BaNi2SiO6 in Cm
functional: r2SCAN+U
volume: 13 Å³/atom

La4Fe6O15 in Cm
functional: the RPA on the spins' coupling (on r2SCAN+U's orbitals)
RPA ferromagnetic stabilization energy: -162 meV per magnetic atom

Mg2NiB2 in P4/mbm, plane: (0 0 1), along: 1 0 0
functional: r2SCAN
ideal shear strength on the (001) plane along the a axis: 10.5 GPa
shear strain at peak stress: 20 %

NaAgF2 in P3m1
functional: GW (G0W0 from HSE06)
calculated E_gap: 5.1 eV

aragonite-type strontium carbonate, (101) surface
functional: r2SCAN
specific surface energy: 0.5 J/m²

CoCrZrO5 in P4/nmm
functional: r2SCAN+U
volume: 13 Å³/atom

Sr7LaTi2V6O24 in R-3m, double counting: following, bands: r2scan, kelvin: 600
functional: r2SCAN+DMFT at 600 K
magnetic-ion contribution to the states at the poorer edge of the DMFT gap (0 if there is no gap or a wide band sets it): 0.00 %

Y5Sb3O14 in Pm
functional: r2SCAN
shear modulus G: 81 GPa
modulus of elasticity: 203 GPa

double perovskite Ca2FeSbO6
functional: G0W0 from r2SCAN
spin-conserving Eg^dir (G0W0/r²SCAN): 3.47 eV
exchange splitting of the conduction band minimum from G0W0 on top of r2SCAN: 0.00 eV
QP gap Eg from r2SCAN-based G0W0: 3.47 eV
exchange splitting of the valence band maximum from G₀W₀ on top of r²SCAN: 0.00 eV

Ta5Si6 in P4/mbm
functional: r2SCAN
volume: 15 Å³/atom

PtAlNbO6 in P2_1
functional: r2SCAN
ρ: 7.21 g/cm³
energy above the convex hull of competing phases: 41 meV per atom
E_coh per atom: 5.87 eV atom⁻¹

CsTi3Bi3 in Immm
functional: r2SCAN
heat of formation: -0.2 eV atom⁻¹

indium vanadate in I4_1/a
functional: PBEsol
ρ: 5.83 g/cm³
energy above the convex hull of competing phases: 48 meV per atom
measured: InVO4 (phase not stated): density = 4.61 g/cm³ (crystalline phase)

Fe2Ni4N in Cmmm
functional: r2SCAN
net spin moment: 1.2 μ_B/atom

ZrMn2Ir3 in P-3m1, (20-21) surface
functional: r2SCAN
specific surface energy: 2.1 J/m²

Ba3Ni2O5 in Cmcm
functional: r2SCAN+U
net spin moment: 0.0 μ_B/atom

Cu3InO3 in Pnna
functional: r2SCAN+rVV10
volume: 12 Å³/atom

Fe2Ti6O15 in Pmm2
functional: r2SCAN+U
calculated E_gap: 1.4 eV
measured: Fe0.25Ti0.75O1.875 (alloy, amorphous): optical gap = 2.95 eV (film, metal ratio given, oxygen content from full oxidation)

Ba(VO)2(PO4)2·4H2O in P-1
functional: r2SCAN+U
bulk modulus: 72 GPa

MgNpRuO6 in P321
functional: r2SCAN
remark: the magnetic order is undecided
largest atom-resolved magnetic moment: 1.23 μ_B
volume magnetization μ0M: 0.26 T

2H-barium manganite in P6_3/mmc, (10-10) surface
functional: r2SCAN
specific surface energy: 0.7 J/m²

EuNi3N3 in R-3
functional: r2SCAN
ρ: 6.73 g/cm³
energy above the convex hull of competing phases: 42 meV per atom
E_coh per atom: 4.67 eV atom⁻¹
density of states at the Fermi level: 0.44 per eV per atom

MgGa2GeO6 in R3
functional: r2SCAN
calculated smallest direct gap: 4.05 eV

Hg2ZnS3 in P42/mmc
functional: r2SCAN+rVV10
volume: 23 Å³/atom

CoSnF4 in P2_1/c
functional: r2SCAN+U+rVV10
heat of formation: -2.4 eV atom⁻¹

BaAlSn3 in P-3
functional: r2SCAN
net spin moment: 0.0 μ_B/atom

nickel metaborate in C2/c
functional: r2SCAN+U
calculated E_gap: 4.0 eV

Ca2Sc2O5 in P-3m1
functional: r2SCAN
net spin moment: 0.0 μ_B/atom

Cd2NiO2(OH)2 in R-3m
functional: r2SCAN
spin-spiral energy gain over the lowest collinear state: 0.6 meV per magnetic atom
spin-spiral twist rate q: 298 ° per nm
spin-spiral wavelength λ: 12 Å
angle away from parallel or antiparallel alignment for the spiral's nearest rotating spins: 82 deg

Ni2SiTe4 in P21/m
functional: r2SCAN+rVV10
heat of formation: -0.2 eV atom⁻¹

Nd3Lu3CrSbTe in P-6
functional: PBEsol
volume: 27 Å³/atom

Zr5GaBi in P6_3/mmc
functional: r2SCAN
heat of formation: -0.2 eV atom⁻¹